Relaxed structures from a DFT study of a Si vacancy near the interface of Si3N4 on Si(111)

They can include metastable forms and reference structures, such as a clean host or a free molecule. Learned potentials proposed many of the starting structures, and made any amorphous part.

A periodic cell (H50N166Si343, charge +1, net moment 1 μB), relaxed in HSE06:
559
Lattice="11.5491 13.3358 0 -11.5491 13.3358 0 -0.9832 0.6514 26.3475" pbc="T T T"
Si -4.124 19.835 0.425
Si 1.607 3.387 0.491
Si -4.116 6.506 0.463
Si -0.408 6.689 0.478
Si 1.614 16.727 0.497
Si -0.412 20.02 0.456
Si 3.608 6.928 0.574
Si 3.609 20.273 0.579
Si -5.863 10.21 0.72
Si 1.778 10.189 0.66
Si 5.687 10.204 0.709
Si -8.054 13.527 0.745
Si 11.223 13.649 0.73
Si -0.329 13.654 0.726
Si -6.267 16.942 0.663
Si 5.284 16.943 0.712
Si 1.779 23.523 0.653
Si 3.491 13.527 0.772
Si -2.231 10.242 0.928
Si -2.229 23.574 0.923
Si -2.196 3.384 0.992
Si -2.201 16.722 0.979
Si -4.068 13.529 1.14
Si 1.641 5.689 1.187
Si 7.486 13.525 1.153
Si 1.641 19.031 1.182
Si -0.234 9.006 1.267
Si -0.232 22.339 1.254
Si -4.073 8.857 1.397
Si 7.477 8.85 1.381
Si -7.867 9.12 1.473
Si 3.683 9.108 1.455
Si -9.967 12.406 1.489
Si 1.574 12.405 1.494
Si 5.467 12.405 1.546
Si -8.054 15.725 1.545
Si -6.104 19.096 1.51
Si 5.443 19.108 1.534
Si -2.22 5.665 1.598
Si -6.085 12.41 1.55
Si 3.491 15.725 1.571
Si -4.287 15.823 1.594
Si 7.269 15.821 1.61
Si -2.228 19.001 1.573
Si -0.218 2.412 1.72
Si -0.221 15.754 1.711
Si -2.121 12.433 1.793
Si 9.432 12.426 1.801
Si 1.669 5.703 3.67
Si -0.225 9.029 3.72
Si 1.672 19.05 3.667
Si -0.217 22.372 3.71
Si -4.099 8.999 3.799
Si 7.452 8.993 3.784
Si -7.911 9.101 3.845
Si 3.636 9.069 3.814
Si -2.195 5.726 3.939
Si -9.912 12.421 3.869
Si -6.065 12.431 3.895
Si 1.631 12.411 3.866
Si 5.486 12.422 3.887
Si -7.988 15.74 3.899
Si 3.558 15.742 3.916
Si -4.166 15.772 3.939
Si 7.391 15.776 3.949
Si -6.035 19.094 3.878
Si -2.2 19.064 3.917
Si 5.512 19.108 3.897
Si -0.239 2.397 4.033
Si -0.243 15.737 4.022
Si -2.123 12.409 4.076
Si 9.429 12.407 4.082
Si 1.694 7.92 4.533
Si 1.7 21.269 4.538
Si 3.57 4.633 4.626
Si -2.148 7.966 4.624
Si -4.125 11.268 4.605
Si 3.573 11.287 4.613
Si 7.426 11.261 4.596
Si -0.23 17.987 4.645
Si 3.568 17.975 4.634
Si -2.14 21.305 4.603
Si -0.227 4.644 4.665
Si -6.025 7.983 4.686
Si 5.527 7.967 4.666
Si -0.217 11.227 4.685
Si -7.975 11.327 4.671
Si -6.066 14.642 4.716
Si 1.672 14.61 4.744
Si 5.489 14.639 4.708
Si -2.217 14.659 4.743
Si -4.129 17.977 4.713
Si 7.418 17.983 4.723
Si -0.209 24.567 4.688
Si -9.868 14.614 4.754
Si 9.335 14.658 4.753
Si 1.692 7.927 6.927
Si 1.704 21.285 6.933
Si -0.253 4.628 7.036
Si 3.588 4.619 7.015
Si -6.036 7.996 7.038
Si -2.171 7.963 6.989
Si 5.518 7.972 7.019
Si -4.136 11.305 6.982
Si -0.236 11.289 7.026
Si 3.59 11.291 6.958
Si 7.413 11.295 6.971
Si -7.959 11.376 7.042
Si -0.252 17.972 7.013
Si 3.588 17.962 7.022
Si -2.155 21.305 6.964
Si -0.231 24.637 7.031
Si -4.109 4.646 7.067
Si -9.87 14.644 7.106
Si -2.211 14.642 7.093
Si 1.677 14.628 7.089
Si 5.511 14.642 7.059
Si 9.336 14.642 7.102
Si -6.045 14.654 7.073
Si -4.108 17.973 7.06
Si -2.196 10.197 7.72
Si 1.689 10.159 7.718
Si -2.192 23.534 7.711
Si 1.698 23.522 7.733
Si -0.234 6.848 7.762
Si 3.605 6.827 7.792
Si -4.115 6.876 7.801
Si -6.055 10.231 7.816
Si 5.501 10.201 7.795
Si -0.263 13.533 7.841
Si 3.609 13.488 7.798
Si 1.656 16.868 7.847
Si -4.092 20.208 7.759
Si -0.221 20.194 7.75
Si 3.609 20.175 7.802
Si -2.191 3.523 7.874
Si 1.664 3.536 7.87
Si -11.81 13.545 7.855
Si -4.143 13.518 7.87
Si 7.407 13.506 7.865
Si -6.023 16.869 7.865
Si -2.184 16.858 7.859
Si 5.53 16.869 7.861
Si -7.945 13.596 7.95
Si -2.205 10.207 10.046
Si 1.687 10.19 10.043
Si -2.192 23.545 10.037
Si -0.245 6.853 10.11
Si 3.627 13.478 10.131
Si -4.085 20.218 10.096
Si -0.209 20.192 10.096
Si 1.702 23.577 10.055
Si 3.633 6.795 10.16
Si -4.141 6.873 10.15
Si 5.498 10.199 10.16
Si -6.069 10.252 10.178
Si -11.806 13.589 10.231
Si -0.255 13.567 10.213
Si -2.196 16.838 10.236
Si 1.647 16.874 10.225
Si 5.564 16.866 10.246
Si 3.632 20.154 10.17
Si -2.212 3.503 10.253
Si 1.643 3.577 10.253
Si -4.154 13.518 10.265
Si 7.397 13.498 10.259
Si -7.934 13.713 10.349
Si -5.99 16.898 10.252
Si -0.258 9.1 10.725
Si -0.238 22.454 10.716
Si 3.561 9.029 10.827
Si -7.989 9.062 10.84
Si 3.611 15.71 10.831
Si -2.166 19.105 10.847
Si -4.092 22.427 10.842
Si -2.202 5.77 10.872
Si -4.118 9.115 10.855
Si -2.181 12.393 10.885
Si 1.693 12.405 10.876
Si 9.374 12.391 10.888
Si -9.842 12.468 10.904
Si 1.669 5.794 11.013
Si -5.933 19.115 11.033
Si 1.697 19.113 11.002
Si -0.278 2.48 11.134
Si -6.105 12.444 11.121
Si 5.471 12.371 11.107
Si -0.275 15.793 11.118
Si 5.551 19.082 11.105
Si -4.105 15.718 11.153
Si 7.44 15.698 11.163
Si -7.952 16.029 11.223
Si -0.247 8.997 13.014
Si -0.288 22.405 13.001
Si 3.47 8.999 13.141
Si 3.608 15.688 13.129
Si -2.209 5.82 13.192
Si -4.174 9.146 13.176
Si -2.163 12.308 13.205
Si 9.349 12.312 13.21
Si -9.92 12.437 13.229
Si 1.666 12.431 13.214
Si -2.163 19.134 13.164
Si -4.18 22.35 13.164
Si 3.477 22.412 13.153
Si 1.842 5.595 13.398
Si -7.77 17.272 13.432
Si -5.956 18.93 13.445
Si 1.798 19.149 13.388
Si 5.387 12.302 13.543
Si -6.242 12.469 13.53
Si 5.603 19.08 13.549
Si -0.345 2.575 13.574
Si -4.042 15.636 13.631
Si 7.454 15.633 13.638
Si -0.285 15.9 13.556
Si -2.201 8.066 13.887
Si -0.183 11.191 13.884
Si -2.184 21.359 13.871
Si -0.229 24.567 13.899
Si 5.393 7.985 13.991
Si -6.118 8.103 13.998
Si 7.417 11.197 14.014
Si -4.17 11.347 14.01
Si 1.678 14.691 14.028
Si 1.577 7.935 14.091
Si -9.993 14.643 14.073
Si 3.659 17.817 14.088
Si 1.535 21.406 14.066
Si -0.267 5.021 14.198
Si 3.385 11.083 14.16
Si -8.173 11.151 14.184
Si -0.223 18.367 14.186
Si -3.912 4.645 14.338
Si -1.973 14.354 14.299
Si 9.509 14.37 14.296
Si 5.316 14.538 14.337
Si -3.86 17.954 14.288
Si -6.211 14.708 14.49
N -7.426 16.038 14.646
H 7.6 11.024 15.487
H -3.986 11.139 15.477
N -1.862 8.218 15.604
N 5.36 8.609 15.613
N -6.173 8.687 15.626
N 0.168 11.166 15.621
N -1.864 21.529 15.589
N 0.141 24.549 15.633
N 1.968 14.792 15.735
N 3.549 17.218 15.693
N -0.542 5.852 15.817
N 1.06 8.374 15.798
N 3.015 10.418 15.806
N -8.545 10.461 15.821
N -9.551 14.769 15.754
H -4.326 15.364 15.823
H 7.13 15.453 15.806
N -0.505 19.197 15.804
N 1.045 21.767 15.788
N -1.663 13.538 15.865
N 9.84 13.578 15.862
N -3.446 4.78 16.031
H -2.162 9.106 15.992
N -3.371 18.072 15.982
H -2.173 22.422 15.959
N 4.789 14.566 16.068
H -5.432 8.324 16.22
H 6.106 8.251 16.204
N -6.685 14.244 16.175
Si -8.019 15.365 16.156
Si -0.421 7.594 16.312
Si 1.352 10.057 16.316
Si 3.356 15.581 16.307
Si -0.407 20.942 16.3
Si 1.331 23.439 16.318
H 1.56 14.11 16.377
H -10.047 14.209 16.453
Si -1.829 4.992 16.645
Si 4.318 9.542 16.615
Si -7.245 9.569 16.629
Si -1.768 18.321 16.626
H -0.295 3.159 16.673
Si -0.538 12.345 16.656
H -0.225 16.492 16.671
Si -0.586 25.727 16.66
N -4.413 15.547 16.819
N 7.177 15.561 16.817
N -1.255 3.384 16.892
N -1.187 16.713 16.888
Si -2.708 13.306 17.225
Si 8.765 13.362 17.205
Si -4.331 17.235 17.209
N -4.414 12.962 17.329
N 7.047 13.002 17.27
Si 7.12 17.256 17.263
Si 4.045 17.724 17.284
Si -5.524 14.374 17.421
Si 5.949 14.478 17.376
N -5.78 18.018 17.373
H 2.148 5.393 17.468
H 3.23 7.63 17.503
H -3.358 7.89 17.544
N 5.651 17.932 17.513
H 3.24 20.962 17.52
H -3.365 21.211 17.518
H -8.018 12.407 17.57
H 3.528 12.408 17.571
N 5.237 10.542 17.669
N -6.313 10.557 17.683
N -1.819 11.865 17.687
N 0.691 13.026 17.708
N -10.905 13.056 17.74
N -8.107 16.23 17.675
H 2.02 18.768 17.672
N -1.878 25.242 17.67
N 3.665 8.496 17.794
N 3.67 21.84 17.799
N 3.274 16.207 17.89
Si -7.27 17.74 17.86
N 2.973 5.514 18.035
N -0.698 8.142 18.049
N 1.011 10.372 18.018
Si 6.624 11.492 18.029
N 2.957 18.861 18.044
N -0.696 21.486 18.033
N 1.001 23.727 18.019
Si -4.908 11.465 18.059
N -1.961 19.142 18.13
N -1.978 5.808 18.155
H 0.339 13.854 18.18
Si -1.897 2.703 18.313
H -11.312 13.828 18.263
Si -1.827 16.025 18.306
Si -2.269 7.433 18.399
N -2.12 14.355 18.443
N 9.4 14.364 18.449
Si -2.264 20.771 18.366
N -3.673 10.335 18.546
N 7.86 10.349 18.521
N -8.323 12.147 18.503
N 3.236 12.131 18.5
N -3.313 16.924 18.616
N -3.366 3.604 18.65
Si -9.991 11.923 18.702
Si 1.575 11.908 18.702
H -1.543 5.354 18.948
H -1.445 18.727 18.898
Si 0.092 9.328 19.039
N -6.428 14.715 19.015
N 5.137 14.755 19.014
Si 0.095 22.666 19.034
Si -2.3 24.541 19.137
H 0.082 3.589 19.213
Si -7.094 11.14 19.172
Si 4.466 11.137 19.166
Si -2.285 11.192 19.156
H 0.199 16.814 19.219
Si -7.104 8.375 19.307
Si 4.439 8.381 19.302
Si -7.818 15.763 19.325
N -5.412 8.104 19.385
N -5.421 21.436 19.366
N -0.592 2.88 19.472
N -5.654 12.043 19.487
N 5.893 12.048 19.474
H -4.203 14.406 19.527
H 7.332 14.406 19.534
Si 3.774 15.886 19.452
N -0.554 16.193 19.479
Si 2.978 5.635 19.736
Si -4.188 9.232 19.693
Si -4.202 22.581 19.665
Si 3.091 18.906 19.754
Si -2.842 13.988 19.942
Si 8.685 13.988 19.948
H 1.66 15.038 19.927
H -10.009 15.245 19.865
N -3.066 7.761 20.004
N -1.194 10.135 20.02
N -7.409 17.515 19.965
N -3.064 21.106 19.97
N -1.199 23.48 20
N 3.678 7.128 20.144
Si -3.705 17.498 20.143
Si -3.758 4.164 20.183
Si -5.965 13.545 20.185
Si 5.587 13.566 20.163
N -4.902 18.739 20.228
N 3.716 20.456 20.158
N -4.935 5.404 20.306
N -7.421 9.808 20.269
N 4.129 9.805 20.265
N -2.948 12.315 20.317
N 8.592 12.313 20.312
N 4.073 17.488 20.278
N 1.182 9.003 20.362
N -10.039 11.948 20.433
N 1.514 11.958 20.435
N -9.148 15.353 20.402
Si -4.692 20.341 20.448
N 1.187 22.325 20.351
Si -4.717 7.003 20.486
N 2.455 15.311 20.496
N 1.539 19.435 20.545
N 1.496 6.12 20.555
H -2.46 7.865 20.823
Si 2.211 21.018 20.836
H -2.458 21.215 20.788
N -2.261 4.518 20.94
Si 2.192 7.711 20.857
N -2.237 17.845 20.927
Si -1.192 3.136 21.047
Si -1.154 16.47 21.044
Si -6.001 17.736 21.134
N -4.339 9.923 21.223
N 7.205 9.918 21.204
N -2.375 15.138 21.154
N 9.163 15.133 21.165
N -4.759 16.555 21.169
N 6.774 16.561 21.237
Si 5.51 17.739 21.234
N -7.177 12.938 21.265
N 4.379 12.943 21.258
Si 1.36 10.492 21.377
Si 1.361 23.807 21.368
Si -8.788 12.497 21.601
Si 2.774 12.512 21.61
N -4.98 13.983 21.56
N 6.577 13.969 21.56
Si -3.801 11.533 21.717
Si 7.74 11.532 21.706
N 0.364 3.905 21.799
Si -1.331 10.086 21.796
N 0.362 17.245 21.804
Si -1.334 23.425 21.778
Si 0.655 5.572 21.939
Si 0.681 18.906 21.916
Si -7.782 9.648 22.035
Si 3.772 9.653 22.033
Si -3.935 15.286 21.956
Si 7.604 15.281 21.976
N -5.012 20.671 22.116
N -5.019 7.348 22.157
Si -9.506 15.321 22.163
Si 2.082 15.3 22.209
N -8.812 10.935 22.337
N 2.744 10.938 22.333
N 2.727 8.268 22.39
N 2.723 21.602 22.382
Si -2.129 5.034 22.53
N 0.152 10.432 22.526
Si -2.107 18.366 22.517
N -0.831 19.531 22.529
Si -4.941 22.295 22.532
N 0.148 23.764 22.515
N -0.842 6.192 22.55
Si -4.948 8.971 22.553
N -2.423 11.156 22.605
Si -6.058 13.131 22.571
Si 5.493 13.126 22.567
N -2.429 24.488 22.592
N -9.129 13.709 22.702
N -1.936 22.021 22.747
N -1.936 8.688 22.767
N 2.435 13.678 22.761
N -6.375 18.299 22.772
N 5.195 18.313 22.88
N -5.011 11.89 23.005
N 6.53 11.873 22.995
H 2.611 5.503 23.12
N 5.085 9.534 23.055
N -6.469 9.556 23.065
H 2.614 18.829 23.125
N -10.96 15.248 23.178
N 0.606 15.249 23.193
N -8.231 16.046 23.19
N -3.49 5.509 23.333
N 1.692 5.902 23.291
N 3.336 16.028 23.258
N -3.493 18.821 23.3
N 1.694 19.228 23.296
Si -5.09 19.426 23.35
N -1.604 3.583 23.369
Si -5.09 6.106 23.402
N -1.591 16.923 23.373
Si 0.095 3.514 23.495
Si 0.111 16.854 23.498
Si -1.07 7.473 23.673
N -3.744 15.243 23.652
N 7.806 15.23 23.671
Si -1.066 20.806 23.651
Si 1.971 7.558 23.791
Si -2.645 9.915 23.796
Si 1.973 20.886 23.784
Si -2.643 23.244 23.78
N -6.6 13.921 23.989
N 4.967 13.9 24.006
Si -8.265 14.428 23.982
Si 3.301 14.41 24.027
Si -7.163 17.192 23.951
Si 4.397 17.184 24.014
N 0.421 8.21 24.143
N -4.264 9.532 24.083
Si 5.95 10.638 24.063
Si -5.602 10.656 24.074
N 0.42 21.542 24.137
N -4.26 22.851 24.066
Si 0.185 9.947 24.186
Si 0.184 23.277 24.176
Si -5.201 14.87 24.543
Si -2.426 2.657 24.582
Si 6.354 14.854 24.566
Si -2.422 15.996 24.574
N -5.957 16.333 24.828
N -1.383 10.16 24.915
Si -10.966 15.036 24.889
Si 0.591 15.041 24.901
N 5.597 16.309 24.889
N -1.384 23.493 24.902
Si -3.192 5.701 25.017
H 3.896 7.999 24.976
H -9.522 11.173 24.966
H 2.014 11.204 24.97
Si -3.202 19.03 24.986
H 3.894 21.338 24.978
N -1.867 6.874 25.145
N -4.83 19.768 25.117
N -1.878 20.205 25.121
N 0.627 3.483 25.155
N -4.812 6.448 25.163
N 2.962 7.663 25.18
H 4.952 12.238 25.205
H -6.604 12.255 25.223
N 0.632 16.821 25.166
H -5.284 17.009 25.184
H 6.277 16.981 25.239
N 2.958 21.006 25.183
N -1.196 1.465 25.347
N 1.125 10.833 25.274
H -1.424 11.085 25.323
N -9.382 14.33 25.349
N -1.199 14.805 25.345
N -7.661 18.042 25.342
H -8.176 18.912 25.285
H 3.388 18.912 25.327
N 1.126 24.163 25.266
H -1.429 24.419 25.306
N 5.067 11.238 25.371
N -6.484 11.255 25.383
N 2.165 14.325 25.382
N 3.887 18.034 25.399
N -2.988 4.031 25.59
H -3.895 13.339 25.595
H 7.663 13.319 25.617
N -3.002 17.367 25.576
H -3.407 11.275 25.836
H 8.145 11.277 25.832
N -4.497 14.11 25.85
N 7.071 14.098 25.87
